At the r2SCAN+rVV10 level, the reaction [C6H5N]H* + Ru(EtCp)(NC4H4) → [C6H5N]Ru(NC4H4)* + EtCpH (Ru(EtCp)(NC4H4) = (ethylcyclopentadienyl)(pyrrolyl)ruthenium) at a full inhibitor layer of aniline (bound by aniline → C6H6N* + ½ H2; 5.4 per nm²), less one molecule per cell, on clean Cu(111) surface (1.48 nm² cell) (remark: not checked against measurements; a lower path may exist; from a constrained structure, not a true saddle) shows a transition-state energy (relative to the separated reactants) of 5.31 eV and an activation barrier (from the adsorbed state) of 5.91 eV.
At the optB88-vdW//r2SCAN+rVV10 level, the reaction O-H* + Hf(NMe2)4 → O-Hf(NMe2)3* + HNMe2 (Hf(NMe2)4 = tetrakis(dimethylamido)hafnium) at a full inhibitor layer of benzotriazole (bound by benzotriazole + OH* → C6H4N3* + H2O; 4.2 per nm²) on amorphous HfO$_{2}$ with 6.7×10¹⁴ OH/cm² (1.19 nm² cell) (remark: not checked against measurements; a higher saddle may lie on the way; a surface atom is drawn up, over an unknown barrier; an unconfirmed saddle; one patch of a glass that a learned potential made) shows a transition-state energy (relative to the separated reactants) of 2.12 eV, an activation barrier (from the adsorbed state) of 3.20 eV and a shift of the transition-state energy by the inhibitor (inhibited less uninhibited surface, each at its best site) of 4.13 eV.
At the rev-vdW-DF2//r2SCAN+rVV10 level, the reaction Hf(NMe2)4 → C8H23HfN4* + H* (by C-H scission; Hf(NMe2)4 = tetrakis(dimethylamido)hafnium) at a full inhibitor layer of (dimethylamino)dimethyl(3,3,3-trifluoropropyl)silane (bound by SiMe2(C2H4CF3)(NMe2) → SiC6H13NF3* + CH3*; 1.3 per nm²) on clean W(110) surface (1.48 nm² cell) (remark: not checked against measurements; an unconfirmed saddle; the inhibitors move aside, over an unknown barrier) shows a transition-state energy (relative to the separated reactants) of -0.34 eV, an activation barrier (from the adsorbed state) of 0.62 eV and a shift of the transition-state energy by the inhibitor (inhibited less uninhibited surface, each at its best site) of 2.70 eV.
At the optB88-vdW//r2SCAN+rVV10 level, the reaction Mo(CO)6 → Mo(CO)5* + CO* at a full inhibitor layer of methanethiol (bound by MeSH → CH3S* + ½ H2; 6.2 per nm²), less one molecule per cell, on bare (100) face of TiN (1.78 nm² cell) (remark: not checked against measurements) shows a transition-state energy (relative to the separated reactants) of 1.02 eV, an activation barrier (from the adsorbed state) of 1.51 eV, a shift of the transition-state energy by the inhibitor (inhibited less uninhibited surface, each at its best site) of 1.84 eV and a reaction energy (from the separated reactants to the adsorbed products) of 0.21 eV.
At the r2SCAN+rVV10 level, the reaction Hf(MeCp)2Me(OMe) → C14H19HfO* + H* (by C-H scission; Hf(MeCp)2Me(OMe) = methoxo(methyl)bis(methylcyclopentadienyl)hafnium) on clean Ru(0001) surface (1.01 nm² cell) (remark: this method missed its lab check on barriers; crowded by its periodic images; other bonds change too) shows a transition-state energy (relative to the separated reactants) of -2.33 eV.
At the optB88-vdW//r2SCAN+rVV10 level, the reaction O-[C3H9Si]* + Al(iBu)3 → O-Al(iBu)2* + [C3H9Si]iBu (Al(iBu)3 = triisobutylaluminium) at a full inhibitor layer of (dimethylamino)trimethylsilane (bound by SiMe3(NMe2) + H* → SiC3H9* + C2H7N; 2.8 per nm²) on amorphous SiO2 with 4.1 OH per nm² (1.45 nm² cell) (remark: not checked against measurements; from a constrained structure, not a true saddle; one patch of a glass that a learned potential made; the slab has a lower form) shows a transition-state energy (relative to the separated reactants) of 1.28 eV and an activation barrier (from the adsorbed state) of 2.29 eV.